second transition state in the aqueous cleavage of the Si-O bond of SiF3-OGe(OH)3 (a cluster model of SiGe's oxide) by F⁻, 3 further explicit waters, etchant at 1 mol/L, associative path; at this point: Si-O forms / ωB97M-V/SMD//B3LYP-D4 / bond order (Wiberg) of the Si–O linkage to the departing fragment: 0.64 / central Si atomic charge (IAO): 2.02 e / charge of the departing O atom in the intrinsic atomic orbital basis: -0.97 e / Si-O WBO (bond being formed): 0.08
third transition state in the aqueous cleavage of the Si-O bond of Si(OSi(OH)3)F2-OSi(OH)3 (a cluster model of SiO2) by F⁻, 3 further explicit waters, etchant at 1 mol/L, associative path; at this point: 2 H transfers / ωB97M-V/SMD//B3LYP-D4 / bond order (Wiberg) of the Si–O linkage to the departing fragment: 0.49 / central Si atomic charge (IAO): 1.91 e / charge of the departing O atom in the intrinsic atomic orbital basis: -1.01 e
first intermediate in the aqueous cleavage of the Si-O bond of Si(OH)F2-OSi(OH)3 (a cluster model of SiO2) by water (helped by H3PO4), 3 further explicit waters, etchant at 1 mol/L, associative path; at this point: adduct / ωB97M-V/SMD//B3LYP-D4 / bond order (Wiberg) of the Si–O linkage to the departing fragment: 0.69 / central Si atomic charge (IAO): 2.00 e / charge of the departing O atom in the intrinsic atomic orbital basis: -1.02 e
second intermediate in the aqueous cleavage of the Si-O bond of Si(CH3)(OH)2-OSi(OH)3 (a cluster model of a low-k organosilicate) by HF with H3O⁺, 3 further explicit waters, etchant at 1 mol/L, its parts already together, associative path; at this point: adduct / ωB97M-V/SMD//B3LYP-D4 / bond order (Wiberg) of the Si–O linkage to the departing fragment: 0.34 / central Si atomic charge (IAO): 1.85 e / charge of the departing O atom in the intrinsic atomic orbital basis: -0.87 e / Si-F WBO (newly formed bond): 0.54
intermediate in the aqueous cleavage of the Si-O bond of Si(OH)3-OH by HF, 1 further explicit water, etchant at 1 mol/L, associative path; at this point: adduct / ωB97M-V/SMD//B3LYP-D4 / bond order (Wiberg) of the Si–O linkage to the departing fragment: 0.36 / central Si atomic charge (IAO): 1.94 e / charge of the departing O atom in the intrinsic atomic orbital basis: -0.70 e / Si-F WBO (newly formed bond): 0.52
second intermediate in the aqueous cleavage of the Si-O bond of Si(OH)3-OH by H3PO4, 3 further explicit waters, etchant at 1 mol/L, associative path; at this point: adduct / ωB97M-V/SMD//B3LYP-D4 / bond order (Wiberg) of the Si–O linkage to the departing fragment: 0.31 / central Si atomic charge (IAO): 1.89 e / charge of the departing O atom in the intrinsic atomic orbital basis: -0.70 e
first transition state in the aqueous cleavage of the Si-O bond of Si(OH)3-OSiH3 (a cluster model of SiO2) by HF2⁻ with NH4⁺, 3 further explicit waters, etchant at 1 mol/L, its parts already together, associative path; at this point: Si-F forms / ωB97M-V/SMD//B3LYP-D4 / bond order (Wiberg) of the Si–O linkage to the departing fragment: 0.62 / central Si atomic charge (IAO): 1.90 e / charge of the departing O atom in the intrinsic atomic orbital basis: -1.02 e / Si-F WBO (bond being formed): 0.22
intermediate in the aqueous cleavage of the Si-O bond of Si(CH3)3-OSi(OH)3 (a cluster model of a silylated oxide or low-k film) by H2O2 (keeping its O-O bond), 3 further explicit waters, etchant at 1 mol/L, associative path; at this point: adduct / ωB97M-V/SMD//B3LYP-D4 / bond order (Wiberg) of the Si–O linkage to the departing fragment: 0.42 / central Si atomic charge (IAO): 1.50 e / charge of the departing O atom in the intrinsic atomic orbital basis: -1.02 e